DFT results

Crystal; Space group; Theory; Remark; Net magnetic moment [μB per atom]
SnTeTh; P4/nmm, no. 129; r2SCAN+rVV10; -; 0.0
S5Se2Y5; C2/m, no. 12; r2SCAN+rVV10; -; 0.0
Ca15Cu16O32V; Fmm2, no. 42; r2SCAN+U; the magnetic order is undecided; 0.0
Ba8Zr7WO24; Pm-3m; r2SCAN0; -; 0.0
Cu2Mg28AlSbO32; Cmmm; r2SCANh; -; 0.0
La2Ru2U; P4/mbm, no. 127; r²SCAN; -; 0.0
Cs2PbTe2; Ibam, no. 72; r²SCAN; -; 0.0
melilite-type CoK2O7V2; -; r2SCAN+U; the magnetic order is undecided; 0.2
In2Mg3Se6; Cc, no. 9; r²SCAN; -; 0.0
cadmium thiogermanate; Cc, no. 9; r²SCAN; -; 0.0
Al7BiGa16In8O48; C2, no. 5; r2SCANh; -; 0.0
bytízite (Cu3SbSe3); -; r2SCANh; -; 0.0
CaRhSb; Pnma; r2SCAN+rVV10; -; 0.0
Mg3Nb2O8; I41/a, no. 88; HSE06; -; 0.0
orthorhombic perovskite terbium orthoferrite; -; r2SCAN+U+rVV10; 4f moments left out; 0.0
CaGeO4Zn; Pnma, no. 62; r2SCAN+U; -; 0.0
LiUO2(BO3); P21/c; r2SCAN+rVV10; -; 0.0
Au4Ca2Pd3; Fmmm, no. 69; r²SCAN; -; 0.0
B4C16IrN16Zn; C2/m, no. 12; r2SCAN+rVV10; the magnetic order is undecided; 0.0
Ba24Mo7O48Rh; P-1, no. 2; r²SCAN; the magnetic order is undecided; 0.0
La4Mg; I4/mmm, no. 139; optB86b-vdW; -; 0.0
Ag2BeSe4Sn; I-4, no. 82; r2SCAN+rVV10; -; 0.0
Zr2Co2In; P4/mbm; r²SCAN; -; 0.0
OsSc2Si; Fm-3m, no. 225; r2SCAN+rVV10; -; 0.0
As2CaCu6; P4/mmm, no. 123; r²SCAN; -; 0.0
Ba7O32SnSr8; P1, no. 1; r2SCAN0; -; 0.0
AlGeRe; I4mm, no. 107; r2SCAN+rVV10; -; 0.0
YHfF7; P21; r²SCAN; -; 0.0
In31LuS16Se32; Cm, no. 8; HSEsol; -; 0.0
In6O12Re; R-3, no. 148; r²SCAN; -; 0.0
PbPo; Fm-3m; r2SCAN+rVV10; -; 0.0
Be15Hg16Te32Zn; I-4, no. 82; HSEsol; -; 0.0